Simulation summary

- CaSrBr2 (space group R-3m): GGA-PBEsol wavenumber of the lowest-lying optical phonon at the Brillouin zone centre (negative if imaginary) 32.44 1/cm
- Zn2Be3Se5 (space group R3m), on the lattice of Be3Zn2S5: r²SCAN wavenumber of the lowest-lying optical phonon at the Brillouin zone centre (negative if imaginary) 26.83 1/cm, mean high-frequency relative permittivity 6.067, orientationally averaged refractive index in the long-wavelength limit 2.463, optical birefringence (extraordinary minus ordinary) 0.033